DFT results

Calculations on Lu on Hf's site next to S on O's site in monoclinic HfO2 (P21/c) (charge -1, on the O site with 3 Hf at 2.04 to 2.14 Å) with r2SCAN yield a Bader charge of O (one atom 3.0 Å from the defect's centre) of -1.29 e, a Bader charge of O (one atom 3.3 Å from the defect's centre) of -1.36 e, a Bader charge of O (one atom 3.4 Å from the defect's centre) of -1.37 e, a Bader charge of O (mean over 2 atoms 3.5 Å from the defect's centre) of -1.35 e, a Bader charge of O (one atom 3.9 Å from the defect's centre, the lower in value of 2 sorts there) of -1.36 e and a Bader charge of O (one atom 3.9 Å from the defect's centre, the higher in value of 2 sorts there) of -1.30 e.